Simulation summary

Task: estimate the DFT (PBEsol) result for Ag2HgGeO2Te2 [C2].
Answer: mean distance from O to its 4 nearest neighbours 2.322 Å

Q: What does DFT (PBEsol) give for Ag2In2SO3 [Pm]?
A: The mean distance from O to its 4 nearest neighbours is 2.204 Å and the mean distance from S to its 4 nearest neighbours is 2.563 Å.